First-principles data

We ran r²SCAN+rVV10 on AuLaBaSe3 (space group P21/m, No. 11) and found that its 5p orbital population per Ba atom (occupied states) is 6.0, its Ba 5p-band center vs. VBM (occupied states) is -13.04 eV, its 5d orbital population per La atom (occupied states) is 1.9, its 4f orbital population per La atom (occupied states) is 0.2, its La 4f-band center vs. VBM (occupied states) is -1.62 eV and its 5d orbital population per Au atom (occupied states) is 9.7.
We ran r2SCAN meta-GGA on Cu2AgSe3 (space group Cc, No. 9) and found that its 4d orbital population per Ag atom (occupied states) is 9.7, its mean energy of the filled silver 4d states measured from the Fermi level is -3.94 eV, its 3d orbital population per Cu atom (occupied states) is 9.5, its mean energy of the filled copper 3d states measured from the Fermi level is -2.73 eV, its 4p orbital population per Se atom (occupied states) is 4.7 and its mean energy of the filled selenium 4p states measured from the Fermi level is -3.01 eV.
When SnZn4Sr2Ge3 (space group P-4m2, No. 115) is calculated with r2SCAN meta-GGA, the 4s orbital population per Ge atom (occupied states) is 1.7, the mean energy of the filled germanium 4s states measured from the Fermi level is -8.72 eV, the 4p orbital population per Ge atom (occupied states) is 3.9 and the mean energy of the filled germanium 4p states measured from the Fermi level is -2.92 eV.
We ran r2SCAN meta-GGA on TiSr2GeO6 (space group Fm-3m, No. 225) and found that its 2p orbital population per O atom (occupied states) is 5.1 and its O 2p-band center vs. VBM (occupied states) is -2.37 eV.
We ran r2SCAN meta-GGA on kyawthuite (bismuth antimonate) and found that its 5p orbital population per Sb atom (occupied states) is 1.1, its Sb 5p-band center vs. VBM (occupied states) is -4.58 eV, its 2p orbital population per O atom (occupied states) is 5.0 and its O 2p-band center vs. VBM (occupied states) is -2.30 eV.
We ran r²SCAN+rVV10 on TaRbH2Cl8 (space group P-1, No. 2) and found that its 4p orbital population per Rb atom (occupied states) is 6.0, its Rb 4p-band center vs. VBM (occupied states) is -8.59 eV, its 5d orbital population per Ta atom (occupied states) is 3.2, its 1s orbital population per H atom (occupied states) is 0.4, its H 1s-band center vs. VBM (occupied states) is -4.91 eV and its 3p orbital population per Cl atom (occupied states) is 5.4.
We ran r²SCAN+rVV10 on Ca2TeBr2 (space group P-3m1, No. 164) and found that its 5s orbital population per Te atom (occupied states) is 1.8, its Te 5s-band center vs. VBM (occupied states) is -9.79 eV, its 5p orbital population per Te atom (occupied states) is 5.4, its Te 5p-band center vs. VBM (occupied states) is -1.27 eV, its 4p orbital population per Br atom (occupied states) is 5.7 and its Br 4p-band center vs. VBM (occupied states) is -2.84 eV.
When GaPtMg2Ba (space group P4/mmm, No. 123) is calculated with r2SCAN meta-GGA, the 4p orbital population per Ga atom (occupied states) is 2.9 and the mean energy of the filled gallium 4p states measured from the Fermi level is -2.55 eV.
When PtPd2Ni2 (space group Immm, No. 71) is calculated with r2SCAN meta-GGA, the 3d orbital population per Ni atom (occupied states) is 8.7, the mean energy of the filled nickel 3d states measured from the Fermi level is -2.00 eV, the 4d orbital population per Pd atom (occupied states) is 9.3, the mean energy of the filled palladium 4d states measured from the Fermi level is -2.99 eV, the 5d orbital population per Pt atom (occupied states) is 9.0 and the mean energy of the filled platinum 5d states measured from the Fermi level is -3.71 eV.
We ran r2SCAN meta-GGA on K2AgF4 (space group P21/c) and found that its 3p orbital population per K atom (occupied states) is 6.0, its K 3p-band center vs. VBM (occupied states) is -11.20 eV, its 4d orbital population per Ag atom (occupied states) is 9.3, its Ag 4d-band center vs. VBM (occupied states) is -2.53 eV, its 2p orbital population per F atom (occupied states) is 5.7 and its F 2p-band center vs. VBM (occupied states) is -2.74 eV.
We ran r²SCAN+rVV10 on Ag2NaGeF8 (space group P2/m, No. 10) and found that its 4d orbital population per Ag atom (occupied states) is 9.6, its Ag 4d-band center vs. VBM (occupied states) is -1.69 eV, its 4s orbital population per Ge atom (occupied states) is 0.5, its Ge 4s-band center vs. VBM (occupied states) is -9.16 eV, its 4p orbital population per Ge atom (occupied states) is 0.7 and its Ge 4p-band center vs. VBM (occupied states) is -6.38 eV.
We ran r²SCAN+rVV10 on Rb4Y3PaSe8 (space group R-3m) and found that its 4p orbital population per Rb atom (occupied states) is 6.0, its mean energy of the filled rubidium 4p states measured from the Fermi level is -12.86 eV, its 4d orbital population per Y atom (occupied states) is 1.8, its 6d orbital population per Pa atom (occupied states) is 2.3, its 5f orbital population per Pa atom (occupied states) is 1.9 and its mean energy of the filled protactinium 5f states measured from the Fermi level is -1.11 eV.